regular Al-O bond near the interface of Al2O3 on As-terminated In0.5Ga0.5As(001), 1.0 Å into the amorphous Al2O3 from interface 1, the upper As-terminated (001) face of In0.5Ga0.5As against Al2O3, total charge 0, reaction: Al-O + H2O → Al-OH + H-O by r2SCAN+rVV10 (remark: one path at one site in one model; the bonds that change differ from those named; the reactants have a lower arrangement; not checked against measurements) -> barrier for the forward reaction 0.99 eV, reaction energy ΔE_r (E_FS − E_IS) -1.73 eV
an isolated pair of neutral Y and Tl atoms, lowest electronic state found, relative to the separate atoms by scalar-relativistic CCSD(T) (remark: not checked against measurements; lacks spin-orbit coupling, which matters here) -> V(r = 1.1 Å) 180.9 eV, V(r = 1.2 Å) 120.6 eV, V(r = 1.3 Å) 81.94 eV, V(r = 1.4 Å) 56.41 eV, V(r = 1.5 Å) 39.08 eV, V(r = 1.6 Å) 27.17 eV
methylated amorphous SiO2 (a model of SiOCH), with 2.8 Si-CH3 and 1.4 OH per nm², reaction O-H* + Si(OH)(OtBu)3 → O-Si(OH)(OtBu)2* + tBuOH (Si(OH)(OtBu)3 = tris(tert-butoxy)(hydroxy)silane), 1.45 nm² cell by optB88-vdW//r2SCAN+rVV10 (remark: not checked against measurements; one patch of a glass that a learned potential made; the slab may have a lower form) -> ΔE_r for forming the adsorbed products from the non-interacting reactants -1.44 eV, reaction energy from the separated reactants to the separated products -0.69 eV, reaction energy from the separated reactants to the separated products, with the surface annealed -0.88 eV, desorption energy of the gaseous by-product 0.75 eV
Ru(0001) with 1.0 F per nm² on its terrace, etch step *RuOF + *F → RuOF2(g) (the Ru is an adatom, and takes F from the terrace), 1.01 nm² cell by transition-state theory on rev-vdW-DF2//r2SCAN+rVV10 (remark: not checked against measurements; its electronic state is in doubt; the products lie above the transition state) -> log10(k/s⁻¹) for barrier crossing at 25 °C 5.4, log10(k/s⁻¹) for barrier crossing at 250 °C 8.5, log10(k/s⁻¹) for barrier crossing at 600 °C 10.1
BH2F/Mo(110) by detailed balance with unit sticking on RPBE//rev-vdW-DF2 (remark: the same calculation in rev-vdW-DF2 missed its lab check on binding energies) -> log10 k_des (s⁻¹) at 200 °C 1.4, log10 k_des (s⁻¹) at 300 °C 4.1, log10 k_des (s⁻¹) at 400 °C 6.0
Pt(MeCp)Me3 adsorbed on fluorinated monoclinic HfO2(001), with 7.6 bridging F per nm², coverage 0.95 per nm², intact by ωB97M-V//r2SCAN+rVV10 (remark: not checked against measurements; one of several forms of this termination; the surface is metastable, as it has a lower form) -> binding energy to the surface (negative if bound) -0.98 eV
diamond cubic Si, gold in an interstitial position (Au_i), total magnetization (μB): 1 for q = 0, 0 for q = -1, metastable minimum for q = 0 by HSE06 (remark: one charge is never the lowest (negative U); from an extrapolated curve; such values missed their lab check) -> Franck–Condon shift d_FC in charge state -1, from the geometry of charge state 0 0.77 eV
near-interface N dangling bond back-bonded to two Ga and one Al for SiO2 on polar Al0.25Ga0.75N faces, SiO2/Al0.25Ga0.75N interface 2, nitrogen-polar (000-1) orientation of the Al0.25Ga0.75N, 1.1 Å into the Al0.25Ga0.75N by HSE06 (remark: one site in one model; this method failed its lab check on Si and SiC) -> defect transition level above the valence band of Al0.25Ga0.75N for charge 0 → -1, without lattice relaxation after the transition 2.60 eV, Franck-Condon shift in the final state of the 0 → -1 charge transition 0.85 eV, defect transition level above the valence band of Al0.25Ga0.75N for charge -1 → 0, without lattice relaxation after the transition 0.96 eV, Franck-Condon shift in the final state of the -1 → 0 charge transition 0.78 eV, 1D configuration coordinate offset ΔQ, charge states 0/-1 2.1 amu^½ Å